Simulation summary

Formula  Symmetry  Case  Method  Remark  Result
Cd3PSb  Cmme  -  PET-OMat-S (machine-learned potential)  -  lowest optical phonon at the zone centre (negative if imaginary) -50.65 cm⁻¹
Na4MgAu  I422  -  DFT (PBE)  doubtful  lowest optical phonon at the zone centre (negative if imaginary) -154.3 cm⁻¹
PdGe  P63/mmc  -  DFT-LDA  -  lowest optical phonon at the zone centre (negative if imaginary) 94.85 cm⁻¹
GaAl6PAs6  Imm2  -  GFN1-xTB (tight binding)  -  lowest optical phonon at the zone centre (negative if imaginary) 44.09 cm⁻¹
HfTi2SiO8  Pmm2  on the lattice of HfTi2GeO8  DFT (PBEsol)  -  lowest optical phonon at the zone centre (negative if imaginary) -102.6 cm⁻¹; mean electronic relative permittivity 5.245; long-wavelength refractive index (mean over directions) 2.290
TiMo  Cmmm  -  DFT (PBE)  -  lowest optical phonon at the zone centre (negative if imaginary) 166.0 cm⁻¹
GeS  -  freestanding sheet  LAK  doubtful: it relaxed to a cell whose proportions differ from the given one's by over 8%  lowest optical phonon at the zone centre (negative if imaginary) 97.21 cm⁻¹
C40 CrSi2  P6222  +3% uniaxial strain along [0001]  SevenNet-0 (machine-learned potential)  -  lowest optical phonon at the zone centre (negative if imaginary) 116.6 cm⁻¹
CaPd2As2  I4/mmm  -1.5% biaxial strain in the (001) plane  DFT (PBEsol)  -  lowest optical phonon at the zone centre (negative if imaginary) 61.40 cm⁻¹
KRbCu2F6  Fm-3m  -  PET-OMat-S (machine-learned potential)  -  lowest optical phonon at the zone centre (negative if imaginary) -138.4 cm⁻¹
Cs2TaNbO6  P4/mmm  -  RPBE  -  lowest optical phonon at the zone centre (negative if imaginary) -410.5 cm⁻¹
Mg3Zn5Se8  Pm  -  MACE-MPA-0 (machine-learned potential)  -  lowest optical phonon at the zone centre (negative if imaginary) 50.39 cm⁻¹